Calculations on a shorted capacitor of wurtzite Al0.86B0.14N (0001) between N-ended TaN(111) electrodes (8 cation planes thick, ordered alloy with zigzag chains of the rarer cation, rock-salt TaN strained to fit the film, single domain) with LDA on r2SCAN+rVV10 geometries (remark: not checked against measurements; an electrode reconstructed; an interface reacted) yield an out-of-plane electric field in the film (negative if it opposes the polarization) of 3.4 MV/cm.
Calculations on gaseous [GaI3]2 (name: gallium triiodide dimer) with binary-encounter-Bethe (BEB) theory on G0W0 levels//ωB97X-D3(BJ) (remark: not checked against measurements) yield a total electron-impact ionization cross section at 10 eV of 0.305 Å², a total electron-impact ionization cross section at 12 eV of 4.26 Å², a total electron-impact ionization cross section at 15 eV of 11.7 Å², a total electron-impact ionization cross section at 20 eV of 21.3 Å², a total electron-impact ionization cross section at 30 eV of 32.0 Å² and a total electron-impact ionization cross section at 50 eV of 37.9 Å².
With PBEsol ΔSCF on r2SCAN+rVV10 geometries, we obtain for an O atom (in C5H2F6O2; bonded to C, and to Si of the surface; accepting an H bond from O) of reacted hexafluoroacetylacetone (enol) (inserted into a surface Si-Si bond) on Si(100)-(2×1):H,NH2 with one of each on every dimer and all NH2 along the same edge of the row (coverage 0.85 per nm²) (remark: not checked against measurements; other products may be lower) a core-level O 1s binding-energy shift (relative to O bonded to C in gaseous Hhfac) of -2.50 eV.
With r2SCAN on r2SCAN+rVV10 geometries, we obtain for a C atom (bonded to H and 2 C; one of 3 alike) of intact adsorbed pyridine on amorphous Si3N4 with 4.3 F and 4.3 NH per nm² (coverage 0.86 per nm²) (remark: one small patch, and a learned potential made the glass; the surface is metastable, as it has a lower form) a Bader charge of C (ground state) of 0.14 e and a range of the initial-state C 1s shifts over the like atoms (highest less lowest) of 0.32 eV.
With TASK, we obtain for V_O–2H complex near the interface of a-La2O3 on a-HfO2 (0.5 Å into the amorphous HfO2 from interface 1) (remark: one site in one model; includes a wider rearrangement of the stack; the same calculation in HSE06 missed its lab check) a transition level above valence band of amorphous La2O3 (+2/0) of 2.43 eV.
With RPBE//rev-vdW-DF2, we obtain for H2* → 2 H* on Cp-precovered Mo(321) (2.4 Cp/nm²) (1.67 nm² cell) (remark: not checked against measurements; the layer has a lower arrangement that the search missed) a reaction energy (each species adsorbed separately) of -0.86 eV.
Calculations on a 3-atom Sb cluster on TiN(111) terminated by a complete F layer at the positions of the next N layer (lowest form found, unreacted with the surface) with DFT (PBEsol) (remark: the same calculation in r2SCAN+rVV10 missed its lab check; an idealized termination) yield a binding energy per atom against free atoms (positive if bound) of 2.06 eV.
Calculations on a C atom (bonded to H, 2 C and Co; one of 5 alike) of intact adsorbed CoCp(CO)2 on bare monoclinic HfO2(001) (coverage 0.95 per nm²) with HSE06 ΔSCF on r2SCAN+rVV10 geometries (remark: its lab check passed, but had no case like this; the surface is metastable, as it has a lower form; a bond of the surface opens; less sure, as electrons probably drifted into a level that the hole pulls down) yield a core-level C 1s binding energy (from the vacuum level of the adsorbate-free surface, calibrated to one measured line) of 290.02 eV.
Calculations on an O atom (bonded to 2 In and 1 Ga at 1.91 to 2.15 Å) in non-crystalline In–Ga–Zn oxide with [In]:[Ga]:[Zn] = 2:1:2 (defect-free, quenched sample 6) with HSE06 on r2SCAN geometries (remark: such values missed their lab check; a learned potential made the glass; the sign means little, as η is near 1) yield a quadrupole coupling C_Q of ¹⁷O of -2.95 MHz.
With HSE06 on r2SCAN geometries, we obtain for an O atom (bonded to 4 Zn; 3.72 Å from the defect) at an O vacancy (charge 0; the missing O was bonded to 1 Ga and 2 Zn; nearest metals Ga at 1.5 Å, Zn at 1.5 Å, Zn at 2.2 Å, Zn at 3.2 Å and Zn at 3.6 Å) in a-Ga-Zn-O (cation ratio Ga:Zn = 1:5) (remark: such values missed their lab check; a learned potential made the glass) a quadrupole coupling C_Q of ¹⁷O of 1.63 MHz.
Calculations on an O atom (bonded to 1 In and 2 Ga; 3.35 Å from the defect) at an O vacancy holding one H (charge -1; as H on metal; the missing O was bonded to 1 In, 1 Ga and 1 Zn; nearest metals Zn at 1.9 Å, Ga at 1.9 Å, In at 2.2 Å, Ga at 3.2 Å and In at 3.7 Å) in amorphous In-Ga-Zn oxide (In:Ga:Zn = 3:2:1) with r2SCAN meta-GGA (remark: such values missed their lab check; a learned potential made the glass; metals trap two of the electrons, and in HSE06 such forms are almost never as stable as charge +1) yield a quadrupole coupling C_Q of ¹⁷O of 5.23 MHz and a field-gradient asymmetry η of 0.51.
Calculations on ordered B-for-In substitution (1 per 8 In sites) in InP (space group F-43m, cubic) (neutral In7BP8 cell of symmetry F-43m, in tension along [111], other stresses relaxed) with r2SCAN meta-GGA (remark: the structure may change to another form before the highest stress) yield a strain energy (at 5.3% tensile strain) of 21.7 meV/atom, a strain energy (at 7.8% tensile strain) of 34.6 meV/atom, a strain energy (at 10.3% tensile strain) of 53.7 meV/atom, a strain energy (at 12.8% tensile strain) of 79.1 meV/atom, a strain energy (at 15.3% tensile strain) of 109.8 meV/atom and a strain energy (at 17.8% tensile strain) of 144.7 meV/atom.
With RPBE//rev-vdW-DF2, we obtain for the reaction cyclo[CH2CH2CH2CH2CH2CH2]* → cyclo[CH2CH2CH2CH2CH2CH]* + H* on Si/Ti-terminated Ti5Si3(0001) (remark: not checked against measurements; the program warned about an electronic state) a reaction energy (each species adsorbed separately) of -1.23 eV.
Calculations on W at the Σ9 (221)[1-10] symmetric tilt grain boundary in fcc Rh (substituting for Rh, 1.15 solute atoms per nm²) with PBEsol + Landauer transport (remark: the same calculation in r2SCAN missed its lab check on pure metals' clean boundaries; may not be converged) yield a specific resistance added to the clean boundary's of 0.047 fΩ m², a specific resistance of 0.454 fΩ m², a mean electron reflection probability of 50.5 % and a Landauer conductance per area of 1.112 ×10¹⁵ S/m².
With r2SCAN with HSE06 band edges, we obtain for tungsten at the hafnium position in zircon-type HfSiO4 (remark: a further charge may be stable) a highest stable charge of 2 e and a lowest stable charge of -4 e.
With r2SCAN with HSE06 band edges, we obtain for phosphorus at the magnesium position in ordered Mg0.125Zn0.875Se (space group F-43m, cubic) (an ordered alloy) a highest stable charge of 3 e and a lowest stable charge of -1 e.
With DFT (PBEsol), we obtain for polar orthorhombic (Pca21) HfO2 with La on 6.25% of the cation sites and compensating vacancies on 1.56% of the O sites, with the dopants filling adjacent cation planes in turn, normal to the polar phase's b axis (stress-free, Hf30La2O63 cell) a mean static permittivity (at fixed strain) of 24.0, a static permittivity along the long axis a (at fixed strain) of 21.2, a static permittivity along b (at fixed strain) of 25.7 and a static permittivity along the polar axis c (at fixed strain) of 25.1.
Calculations on the vapor-phase conversion of W(CH3)6 and Zn(C2H5)2 into W(C2H5)(CH3)5 and Zn(C2H5)(CH3) by exchange of ligands with r2SCAN-D4//ωB97X-D3(BJ) (remark: not checked against measurements) yield a reaction enthalpy at 298 K of -15.1 kJ/mol.
With transition-state theory on HSE06-D3(BJ)//r2SCAN+rVV10, we obtain for the reaction O-H* + O-La(OH)2* → (O)2La(OH)* + H2O (condensation; following O-H* + LaCp3 → O-La(C5H5)2* + CpH and then O-La(C5H5)2* + H2O → O-La(C5H5)(OH)* + CpH and then O-La(C5H5)(OH)* + H2O → O-La(OH)2* + CpH; the grafted La is bonded to one O and two OH of the surface) on hydroxylated h-La2O3(0001) with 10.0 OH/nm² (1.20 nm² cell) (remark: not checked against measurements; the products lie above the transition state) a log10 of the rate constant of crossing the barrier in s⁻¹ (100 °C) of 2.9, a log10 of the rate constant of crossing the barrier in s⁻¹ (200 °C) of 4.7, a log10 of the rate constant of crossing the barrier in s⁻¹ (300 °C) of 5.8 and a log10 of the rate constant of crossing the barrier in s⁻¹ (400 °C) of 6.6.
With r2SCAN with a full core hole, we obtain for an O atom (neighbours Ga at 1.87 Å (which has 4 O), Ga at 1.91 Å (5 O), Zn at 2.02 Å (4 O)) in amorphous In-Ga-Zn oxide (In:Ga:Zn = 1:1:4) (defect-free, quenched sample 6, 1 eV broadening, energy scale calibrated to ZnO's measured peak) (remark: not checked against measurements; a learned potential made the glass) a peak cross-section of the O K-edge absorption (1st of 2 peaks) of 1.20 Mb and a peak cross-section of the O K-edge absorption (2nd of 2 peaks) of 0.52 Mb.
Calculations on interstitial F in a stack of amorphous ZrO2 between TiN(001) electrodes with 5.2 more O per nm² (2.4 Å from the electrode's outer plane at interface 1, 8.6×10¹³ per cm²) with r2SCAN meta-GGA (remark: one site in one model; only metastable here; includes a wider rearrangement of the stack; not checked against measurements) yield a formation energy at the electrode's Fermi level (against F2 molecules) of -2.12 eV.
Calculations on mercury at the magnesium position in MgO (space group Fm-3m, cubic) (net spin 0 μB at charge 0 and 1 μB at charge -1) with r2SCAN meta-GGA (remark: such energies were too low in their lab check) yield a vertical photoionization energy (electron release from charge -1) of 2.11 eV and a vertical emission energy if radiative (hole capture at charge -1) of 3.58 eV.
With RPBE//rev-vdW-DF2, we obtain for O2 adsorbed on Al-terminated NiAl(100) (remark: the same calculation in rev-vdW-DF2 missed its lab check; some starts fell apart, so it may be short-lived) an adsorption energy (negative if bound) of -3.27 eV and a formation energy (against H2O(g) and H2(g)) of 1.45 eV.
Calculations on the Sb primary knock-on atom (PKA) in Sb2Te3 (tetradymite structure, bonded to 6 Te, 140-atom cell at 0 K, at r2SCAN+rVV10's lattice, kicked along [-0.84 1 -0.16 -0.28], 14° from pointing at a bonded neighbour, on a line that passes 0.8 Å from the Te atom 3.1 Å ahead) with r2SCAN molecular dynamics (remark: not checked against measurements) yield a threshold displacement energy (for any lasting damage) of 10.4 eV.
With PBE0-D3(BJ)//ωB97X-D3(BJ), we obtain for the gas-phase dissociative electron attachment e⁻ + AsMe2(SiMe3) → AsMe(SiMe3)⁻ + CH3 (remark: not checked against measurements) a thermochemical threshold energy at 0 K of 1.43 eV.
Calculations on vanadium at the yttrium position in C-type Y2O3 (on the Y site with 6 O neighbours at a mean 2.28 Å, net spin 0 μB at charge +2 and 1 μB at charge +1) with r2SCAN meta-GGA (remark: such values missed their lab check) yield an emission width at 0 K (electron capture at charge +2) of 0.56 eV.
Calculations on SiHI3/MoSi2(110) (tetragonal phase, Mo/Si-terminated) with r2SCAN+rVV10//rev-vdW-DF2 (remark: the same calculation in rev-vdW-DF2 missed its lab check; some starts fell apart, so it may be short-lived) yield an adsorption energy (negative if bound) of -2.99 eV and a formation energy (against HI(g), SiH4(g) and H2(g)) of -5.09 eV.
With HISS, we obtain for an O atom taking the place of an N dangling-bond atom backed by two Si and one Al, near the interface of Si3N4 deposited on polar-face Al0.25Ga0.75N (1.1 Å into the amorphous Si3N4 from interface 1, the metal face, (0001), of Al0.25Ga0.75N against Si3N4) (remark: one site in one model; shallow levels aren't counted) a stable charge across the gap of Al0.25Ga0.75N of 0.00 e.
With HSE06 hybrid DFT, we obtain for N_O defect near the interface between amorphous Al2O3 and the amorphous InGaZn4O7 beneath it (0.3 Å into the amorphous Al2O3 from interface 1, at a site bonded to 1 Al + 1 Ga + 2 Zn) (remark: one site in one model; this method missed its lab check) an isotropic N-14 hyperfine coupling of the atom with the most spin (charge state +4) of 51.4 MHz.
With HSE06-D3(BJ), we obtain for the band of the Si-O stretch of O bonded to Hf and Si (mixed with the Hf-O stretch of O bonded to Hf and Si; one mode per cell) at the reacting site after the step O-HfBr3* + H2S → O-HfBr2(SH)* + HBr (earlier: HfBr4 binds at O-H and loses Br as HBr) on alpha-cristobalite SiO2 (101) surface carrying 4.9 × 10¹⁴ single silanols/cm² (1.6 nm² cell) (remark: such values missed their lab check in r2SCAN+rVV10; the product may have lower forms) a harmonic wavenumber of 1036 cm-1.
Calculations on the O atom (of those within 4 Å) whose 1s level changes most at an O vacancy holding two H (charge 0) in non-crystalline In–Ga–Zn oxide with [In]:[Ga]:[Zn] = 4:2:3 with r2SCAN meta-GGA (remark: such values missed their lab check; a learned potential made the glass) yield a size of the quadrupole coupling C_Q of ¹⁷O (mean over 6 sites) of 3.66 MHz, a size of the quadrupole coupling C_Q of ¹⁷O (lowest of 6 sites) of 1.60 MHz, a size of the quadrupole coupling C_Q of ¹⁷O (highest of 6 sites) of 5.58 MHz and a scatter (1σ) of the size of the quadrupole coupling C_Q of ¹⁷O (over 6 sites) of 1.85 MHz.
Calculations on the sulfur-arsenic pair (S_Ge–As_Ge) in Ge-I (at the measured lattice, charge +1, atom: Ge with 1 S at 2.37 Å and 3 Ge at 2.43 to 2.47 Å, 2.4 Å from the defect) with r2SCAN ΔSCF (remark: such values missed their lab check; one k-point can split like atoms by about 0.3 eV) yield an initial-state part of the Ge 2p shift (relative to the perfect crystal) of 0.71 eV.